Formula	Case	Theory	Remark	Result
otherwise clean Si(001)-2×1, calculated in a cell of four dimers	reaction Cl* + H* → HCl(g) (recombinative desorption) at the two atoms of one dimer (Si-Cl and Si-H), 1.18 nm² simulation cell	rev-vdW-DF2//r²SCAN+rVV10	not checked against measurements	reaction energy ΔEr to the isolated products 2.66 eV
Si0.5Ge0.5(100)-(2×1) surface, each dimer atom capped by one F	etch step (*Ge)2SiF2 + F(g) → (*Ge)SiF3 + *Ge• (F• breaking the Si-Ge back bond, from the Si side; once the site has reacted with 1 F2), one Si at the site coordinated before the step to F at 1.58 and 1.59 Å and Ge at 2.37 and 2.37 Å, 1.22 nm² simulation cell	r²SCAN+rVV10	a structure isn't fully relaxed; its electronic state is in doubt; one random arrangement of the alloy	ΔZPE of reaction (separated reactants → product) 0.06 eV